Simulation summary

Within transition-state theory on r2SCAN+rVV10, tricarbonyl(trimethylenemethane)ruthenium adsorbed on a full inhibitor layer of (dimethylamino)trimethylsilane (bound by SiMe3(NMe2) → SiC3H9* + C2H6N*; 1.2 per nm²) on W(110), with half a layer of O in threefold hollows (2×1) (1.70 nm² cell, gas at 10 Pa) (remark: not checked against measurements; the inhibitors move aside, over an unknown barrier; with estimated vibrations) is found to have a log10(equilibrium coverage) of the molecularly adsorbed species at 250 °C, as a fraction of sites and with reactions neglected of -7.1.
Within transition-state theory on optB88-vdW//r2SCAN+rVV10, TiBr4 adsorbed on a full inhibitor layer of butanethiol (bound by BuSH → C4H9S* + ½ H2; 5.6 per nm²), less one molecule per cell, on bare TiN(100) (1.78 nm² cell, gas at 10 Pa) (remark: not checked against measurements; the reference layer relaxed to a lower form; with estimated vibrations) is found to have a log10(equilibrium coverage) of the molecularly adsorbed species at 400 °C, as a fraction of sites and with reactions neglected of -9.2.
Within transition-state theory on r2SCAN+rVV10, tetraisopropoxohafnium adsorbed on amorphous HfO2 surface bearing 6.7 OH groups per nm² (cell footprint 2.39 nm², gas pressure set to 10 Pa) (remark: not checked against measurements; one patch of a glass that a learned potential made) is found to have a log10(equilibrium coverage) of the molecularly adsorbed species at 250 °C, as a fraction of sites and with reactions neglected of 0.0.
TiBr4 adsorbed on a full inhibitor layer of butanethiol (bound by BuSH → C4H9S* + ½ H2; 5.7 per nm²) on bare Ru(0001) (1.57 nm² cell, gas at 10 Pa) was studied in transition-state theory on r2SCAN+rVV10 (remark: not checked against measurements; with estimated vibrations), where its log10(equilibrium coverage) of the molecularly adsorbed species at 400 °C, as a fraction of sites and with reactions neglected equals -8.1.
Within transition-state theory on rev-vdW-DF2//r2SCAN+rVV10, RuO4 adsorbed on a full inhibitor layer of isopropanol (bound by iPrOH → C3H7O* + ½ H2; 3.4 per nm²) on clean Cu(111) surface (cell footprint 1.48 nm², gas pressure set to 10 Pa) (remark: not checked against measurements; the inhibitors move aside, over an unknown barrier; with estimated vibrations) is found to have a log10(equilibrium coverage) of the molecularly adsorbed species at 250 °C, as a fraction of sites and with reactions neglected of 0.0.
Within transition-state theory on ωB97M-V//r2SCAN+rVV10, methoxo(methyl)bis(methylcyclopentadienyl)hafnium adsorbed on dried amorphous SiO2 surface exposing strained Si sites (free OH density 1.4 nm⁻²) (cell footprint 1.45 nm², gas pressure set to 10 Pa) (remark: not checked against measurements; one patch of a glass that a learned potential made; the slab has a lower form) is found to have a log10(equilibrium coverage) of the molecularly adsorbed species at 250 °C, as a fraction of sites and with reactions neglected of 0.0.
Within transition-state theory on rev-vdW-DF2//r2SCAN+rVV10, Si(NCO)4 adsorbed on a full inhibitor layer of aniline (bound by aniline → C6H6N* + ½ H2; 2.6 per nm²), less one molecule per cell, on clean Mo(110) surface (cell footprint 1.54 nm², gas pressure set to 10 Pa) (remark: not checked against measurements; with estimated vibrations) is found to have a log10(equilibrium coverage) of the molecularly adsorbed species at 250 °C, as a fraction of sites and with reactions neglected of 0.0.
Within transition-state theory on r2SCAN+rVV10, MoCl5 adsorbed on a full inhibitor layer of butanethiol (bound by BuSH → C4H9S* + ½ H2; 5.4 per nm²) on clean Pt(111) surface (cell footprint 1.67 nm², gas pressure set to 10 Pa) (remark: not checked against measurements; each molecule is taken to wait as the bound ion; the adsorbed precursor is ionized, so this holds only at about one per cell; with estimated vibrations) is found to have a log10(equilibrium coverage) of the molecularly adsorbed species at 400 °C, as a fraction of sites and with reactions neglected of -3.1.
Tricarbonyl(trimethylenemethane)ruthenium adsorbed on Cl-passivated Si(100)-2×1 with each dimer atom bonded to one Cl (cell footprint 1.18 nm², gas pressure set to 10 Pa) was studied in transition-state theory on r2SCAN+rVV10 (remark: not checked against measurements), where its log10(equilibrium coverage) of the molecularly adsorbed species at 250 °C, as a fraction of sites and with reactions neglected equals -10.0.
Within transition-state theory on HSE06-D3(BJ)//r2SCAN+rVV10, H2 adsorbed on amorphous MoO3 with 4.1 OH per nm² (a model of molybdenum's native oxide), carrying the product of Ru(cymene)(chd) → Ru(cymene)* + chd (cell footprint 1.46 nm², gas pressure set to 10 Pa) (remark: not checked against measurements; includes a rearrangement of the surface; one patch of a glass that a learned potential made; the precursor's own reaction is doubtful) is found to have a log10(equilibrium coverage) of the molecularly adsorbed species at 250 °C, as a fraction of sites and with reactions neglected of -4.0.